First-principles data

PBEsol run on Rh3Ni (P63/mmc, no. 194), at 8 GPa finished: electronic density of states near the Fermi level (within about 0.2 eV) = 1.464 states/eV per atom, spin polarisation of the electronic states near the Fermi level = -10.45 %, maximum atom-resolved spin moment = 0.837 μ_B
SCAN+rVV10 run on AuHgF5 (C2/m, no. 12) finished: electronic density of states near the Fermi level (within about 0.2 eV) = 0.388 states/eV per atom
PBEsol run on RuCoCuAl (P4mm), +4.5% shear strain between [001] and [110] finished: electronic density of states near the Fermi level (within about 0.2 eV) = 1.172 states/eV per atom, mean magnitude of the group velocity on the Fermi surface = 2.570 10⁵ m/s, spin polarisation of the electronic states near the Fermi level = -38.91 %, maximum atom-resolved spin moment = 1.051 μ_B, strain energy = 11.59 meV/atom, σ_shear = 6.840 GPa
PBEsol run on HfZr4Zn (P4/mmm), +1.5% biaxial strain in the (100) plane, other dimensions held finished: electronic density of states near the Fermi level (within about 0.2 eV) = 1.250 states/eV per atom, strain energy = 6.371 meV/atom, average of the two in-plane principal stresses (tension taken as positive) = 3.304 GPa
TPSS run on Sr2Ti2Sb2OF2 (I4/mmm, no. 139), +1% biaxial strain in the (001) plane finished: electronic density of states near the Fermi level (within about 0.2 eV) = 0.421 states/eV per atom
PBEsol run on Ru9Pt (P-6m2, no. 187), +5.4% shear strain between [1-100] and [11-20] finished: electronic density of states near the Fermi level (within about 0.2 eV) = 0.852 states/eV per atom, strain energy = 23.53 meV/atom, σ_shear = 10.47 GPa
MGGAC run on CoReS4 (Cmmm, no. 65) finished: electronic density of states near the Fermi level (within about 0.2 eV) = 0.723 states/eV per atom
HSE06 run on Ba2PtNiS6 (Fm-3m), at 3 GPa finished: electronic density of states near the Fermi level (within about 0.2 eV) = 0.641 states/eV per atom
PBEsol run on AlTe (Fm-3m, no. 225) finished: electronic density of states near the Fermi level (within about 0.2 eV) = 0.421 states/eV per atom, mean magnitude of the group velocity on the Fermi surface = 10.41 10⁵ m/s
WC run on Ca2Rh3Zn (R-3m), +2% uniaxial strain along [0001], other dimensions held finished: electronic density of states near the Fermi level (within about 0.2 eV) = 0.970 states/eV per atom
HSE06 run on NbRu5Ge4 (P4/mmm) finished: electronic density of states near the Fermi level (within about 0.2 eV) = 0.331 states/eV per atom
optB88-vdW run on Ti5Co4Pt (P4/mmm, no. 123) finished: electronic density of states near the Fermi level (within about 0.2 eV) = 1.218 states/eV per atom, spin polarisation of the electronic states near the Fermi level = 17.95 %, maximum atom-resolved spin moment = 0.726 μ_B
r2SCAN run on RuZrNbN2 (R3m, no. 160) finished: electronic density of states near the Fermi level (within about 0.2 eV) = 0.541 states/eV per atom
r2SCAN run on Ba2Pd3 (R-3m, no. 166) finished: electronic density of states near the Fermi level (within about 0.2 eV) = 0.139 states/eV per atom
vdW-DF-cx run on Ta2ZnBr6 (C2/m, no. 12), on the lattice of Ta2CdBr6 finished: electronic density of states near the Fermi level (within about 0.2 eV) = 0.305 states/eV per atom
LDA+SOC run on La4Pt3Au (Pmm2) finished: electronic density of states near the Fermi level (within about 0.2 eV) = 0.749 states/eV per atom
PBEsol run on K2Sc2O2TeS (Pmm2), on the lattice of K2Ga2O2TeS finished: electronic density of states near the Fermi level (within about 0.2 eV) = 0.236 states/eV per atom
PBEsol run on Sr2Au6Ge (Fm-3m, no. 225) finished: electronic density of states near the Fermi level (within about 0.2 eV) = 0.324 states/eV per atom
OFR2 run on Mo2RhNi (Pmmn, no. 59) finished: electronic density of states near the Fermi level (within about 0.2 eV) = 0.667 states/eV per atom
LDA run on CaRhAs (P42/mmc, no. 131) finished: electronic density of states near the Fermi level (within about 0.2 eV) = 0.690 states/eV per atom
r2SCAN run on FeSi (P21/c, no. 14), +0.8% uniaxial strain along [100] finished: electronic density of states near the Fermi level (within about 0.2 eV) = 0.507 states/eV per atom, spin polarisation of the electronic states near the Fermi level = -81.47 %, maximum atom-resolved spin moment = 1.120 μ_B, strain energy = 0.823 meV/atom, σ (uniaxial, tension positive) = 2.993 GPa
v2-sregTM run on B19 MoRh (Pmma), +2.4% uniaxial strain along [100] finished: electronic density of states near the Fermi level (within about 0.2 eV) = 0.794 states/eV per atom, mean magnitude of the group velocity on the Fermi surface = 5.171 10⁵ m/s
r2SCAN run on As3Se2S2 (C2/m, no. 12) finished: electronic density of states near the Fermi level (within about 0.2 eV) = 0.284 states/eV per atom
WC run on MgLa2CrO6 (R-3), -1.6% biaxial strain in the (0001) plane finished: electronic density of states near the Fermi level (within about 0.2 eV) = 0.519 states/eV per atom, spin polarisation of the electronic states near the Fermi level = 100 %, maximum atom-resolved spin moment = 1.718 μ_B